Crystal & System & Functional & Average strain perpendicular to the loading direction [%] \\
\hline
beta-Zr$_{2}$N$_{2}$S & +3% uniaxial strain along [1-100] & LDA & -0.971 \\